Simulation summary

FeSi2 [Fm-3m], (110) surface, 7.6 Å film
functional: TM
surface formation energy: 1.9 J m⁻²